DFT results

Pd₂Au₃AgIn₃ [P-62m], at 5 GPa by r2SCAN -> length of lattice vector a 7.830 angstrom, c 2.965 angstrom, density ρ 13.25 g/cc, average nearest-neighbor distance 2.798 angstrom
Fe5Pt2 [C2/m], on the lattice of Fe5Co2 by LDA -> magnetization M 1.59 μ_B/atom